crystal	space group	case	functional	magnetic moment of Ni (in the lowest state) [μB]	relaxation volume (in the lowest state) [Å³]	shortest Ni-Al distance (in the lowest state) [Å]	shortest Ni-V distance (in the lowest state) [Å]
hexagonal V<sub>2</sub>AlC (vanadium aluminium carbide)	P6<sub>3</sub>/mmc, #194	migration of the Ni interstitial	r2SCAN meta-GGA	0	10.4	2.10	2.69